DFT results

| formula | space group | theory | calculated band gap [eV] |
|---|---|---|---|
| Li₂InGaSe₂Te₂ | P1 | revPBE0 | 1.89 |